| crystal | symmetry | case | functional | remark | result |
|---|---|---|---|---|---|
| indium gallium zinc oxide | R3m | interstitial Si, ordered approximant, net defect charge +4 e | r²SCAN | its structure depends on the supercell's size | distance between Si and its nearest O neighbour 1.65 Å; distance from Si to each of its 2nd to 3rd closest O neighbors 1.66 Å; interatomic distance r(Si–O) to the 4th closest O atom 1.67 Å |
| bare Ru(0001) | - | band of the symmetric stretch of H bonded to Ru and Si (mixed with the antisymmetric stretch of H bonded to Ru and Si; 2 modes per cell) at the reacting site before the step SiH3* → SiH2* + H* (earlier: SiH4 dissociates at its bond to H), 1.0 nm² cell | PBEsol | such values missed their lab check in r2SCAN+rVV10; other bonds also changed, which the equation doesn't show | intensity-weighted average harmonic wavenumber 1788 cm^-1 |
| shorted metal-ferroelectric-metal structure of Pca2_1 Hf₀.₅Zr₀.₅O₂(001) with Mo(110) as top and bottom electrodes | - | 8 cation planes thick, ordered alloy, bcc Mo strained to fit the film, abrupt single-domain model, polarization counted from cubic fluorite, with W in place of all the outermost cations and 1 O added for each outermost cation at its top interface, polarized toward the top interface | RPBE on r2SCAN+rVV10 geometries | not checked against measurements | E_⊥ in the film (normal to the film plane, negative if opposing P) -0.1 MV/cm |
| Ga₂O₃ in the amorphous phase | - | O atom (of a hydroxyl; neighbours Ga at 1.96 Å (which has 5 O), Ga at 2.05 Å (6 O), Ga at 2.14 Å (5 O); H at 0.992 Å; 0.99 Å from the defect) at interstitial H (charge +1; as a hydroxyl; nearest metals Ga at 2.4 Å, Ga at 2.4 Å, Ga at 2.5 Å, Ga at 2.5 Å and Ga at 2.6 Å), 1 eV line broadening, absolute energy scale set by the measured peak of ZnO | r2SCAN with a full core hole | such values missed their lab check; a learned potential made the glass | onset energy of the oxygen K-edge NEXAFS spectrum at the 0.25 Mb level 534.37 eV; absorption-weighted mean photon energy ⟨E⟩ at the O K edge from 528 to 548 eV 539.98 eV; O K-edge XAS peak position (1st of 3 peaks) 537.9 eV; E_peak (O K-edge XAS, 2nd of 3 peaks) 541.0 eV; O K-edge absorption peak energy (3rd of 3 peaks) 544.7 eV |
| gas-phase HCl activation by IrH(PF₃)₃ through oxidative addition to yield IrH₂Cl(PF₃)₃ | - | - | transition-state theory with Eckart tunneling on PW6B95-D3(BJ)//ωB97X-D3(BJ) | the same calculation in ωB97M-V missed its lab check on rates; may be far slower at low pressure | common logarithm of the high-pressure limiting rate coefficient in cm³ molecule⁻¹ s⁻¹ at 100 °C -15.1; common logarithm of the high-pressure limiting rate coefficient in cm³ molecule⁻¹ s⁻¹ at 200 °C -14.8; common logarithm of the high-pressure limiting rate coefficient in cm³ molecule⁻¹ s⁻¹ at 300 °C -14.6; common logarithm of the high-pressure limiting rate coefficient in cm³ molecule⁻¹ s⁻¹ at 400 °C -14.5 |
| Ti₂AlN | P6₃/mmc | Be-on-Al substitution | r²SCAN | - | Bader charge on Be -0.49 e; Be site moment, m(Be) 0 Bohr magnetons; V_rel -3.0 Å3; shortest Be-Ti interatomic distance 2.80 Å; shortest Be-Al interatomic distance 2.93 Å |
| N₂_i molecule in a-In-Ga-Zn-O at an In:Ga:Zn atomic ratio of 2:1:1 | - | void-adjacent site average | DD-PBE0 + transition-state theory with r2SCAN prefactors | a learned potential made the glass; not checked against measurements; a lower hop is often missed; one hop doesn't show how mobile it is | log10 of the lowest-barrier hop rate per second for N₂ migration, charge 0, at 100 °C -12.7; log10 of the lowest-barrier hop rate per second for N₂ migration, charge 0, at 250 °C -5.7; log10 of the lowest-barrier hop rate per second for N₂ migration, charge 0, at 400 °C -1.8 |
| gaseous TaCl5(PMe3) | - | name: pentachloro(trimethylphosphine)tantalum | binary-encounter-Bethe (BEB) theory on G0W0 levels//ωB97X-D3(BJ) | not checked against measurements | total electron-impact ionization cross section Q_ion(70 eV) 35.4 Å²; total electron-impact ionization cross section Q_ion(100 eV) 33.7 Å²; total electron-impact ionization cross section Q_ion(200 eV) 25.9 Å²; total electron-impact ionization cross section Q_ion(500 eV) 14.8 Å²; total electron-impact ionization cross section Q_ion(1000 eV) 8.88 Å² |